First-principles data

Li4Rh2ZnPb (space group R3m), neutral Li vacancy (site 4 of 4), 32-atom cell
functional: LDA
electronic DOS in a window of about ±0.4 eV centered on the Fermi energy: 0.353 states/eV per atom

SiC (carborundum) (space group P3m1), boron replacing carbon (site 1 of 5), on 1 of 20 sublattice sites
functional: r2SCAN+D3(BJ)
remark: doubtful: it includes the strain energy of another functional's geometry
substitutional energy: 2.5 eV